rev-vdW-DF2 run on atomic H adsorbed on Al/Sc-terminated Al3Sc(111) precovered with 10.3 H per nm², 1.16 nm² of surface per periodic cell finished: shortest adsorbate-to-substrate H–Al bond distance = 1.89 Å, shortest adsorbate-to-substrate H–Sc bond distance = 2.06 Å